Formula, Case, Theory, Remark, Result
CO adsorbed on bare Co(0001), "coverage 1.19 per nm², intact", rev-vdW-DF2, -, shortest bond from adsorbate C to surface Co 1.97 Å
β-Si3N4(0001) termination carrying 6.0 NH2 + 6.0 NH per nm², "N atom (in C6H19HfN4; bonded to 2 H and N; accepting an H bond from N) of the adsorbed product of the step N-Hf(NEtMe)3* + N2H4 → N-Hf(NEtMe)2(NHNH2)* + HNEtMe (earlier: Hf(NEtMe)4 binds at N-H and loses NEtMe as HNEtMe), coverage 0.67 per nm²", HSE06 ΔSCF on r2SCAN+rVV10 geometries, "its lab check passed, but had no case like this; the product may have lower forms", "core-level N 1s binding energy (from the vacuum level of the adsorbate-free surface, calibrated to one measured line) 403.87 eV; core-level N 1s binding-energy shift (relative to the substrate's own line) 3.43 eV"
the reaction CHNH* → CH* + NH* on Si-terminated PtSi(011) (axes b < a < c), -, harmonic transition-state theory on optB88-vdW//rev-vdW-DF2, the same calculation in rev-vdW-DF2 missed its lab check on barriers; the surface itself rearranges, "log10 of the backward rate constant in s⁻¹ (300 °C, per site at unit coverages) 1.8"
Cu(111) (clean surface), "ordered monolayer of the carboxylic acid C12H24O2 (R-COOH → RCOO* + ½ H2, R = undecyl), 3.64 molecules per nm², 1 per cell", rev-vdW-DF2, this kind of calculation missed its lab check; such changes were mostly too negative, change in work function on coating -0.86 eV
Cu2O(100) with 5.6 bridging OH/nm² (model of native copper oxide), "reaction O-H* + MoOF4 → O-MoOF3* + HF, 1.43 nm² cell, gas at 10 Pa", transition-state theory on optB88-vdW//r2SCAN+rVV10, r2SCAN+rVV10 missed its lab check on sticking probabilities; a lower path may exist; an electron probably moves on adsorption, Arrhenius activation energy of the reaction from the adsorbed state (250 °C) 0.72 eV; log10 of the rate constant of the reaction from the adsorbed state in s⁻¹ (250 °C) 6.1
gas-phase reaction Mo(CO)5 → Mo(CO)4 + CO, -, ωB97M(2)//PBE0-D3(BJ), this method missed its lab check, bond dissociation enthalpy at 298 K 157.4 kJ/mol
gaseous ZrHF, name: fluorohydridozirconium, ωB97M-V//ωB97X-D3(BJ), -, Zr 5s share of the extra electron's orbital in the relaxed anion 61 %; Zr 4d share of the extra electron's orbital in the relaxed anion 23 %; share of the extra electron's orbital in the relaxed anion that lies outside the free atoms' occupied shells 13 %; root-mean-square radius of the extra electron's orbital in the relaxed anion 2.5 Å
"Al2O3-covered, gallium-terminated GaAs(001)", mean line of the regular Ga atoms inside the GaAs in a stack, PBEsol ΔSCF on HSE06 geometries, one small model of the interface, "difference of the Ga 2p binding energy from that of gaseous GaCl3 (the solid's counted from the valence band maximum of GaAs, and the gas's from the vacuum level) -9.11 eV"